DFT results

r²SCAN+rVV10 gives P63/mmc Ti(10-11) on Fm-3m Be2C(111) (remark: this method failed a lab check: work of separation) a work of separation of 2.89 J/m².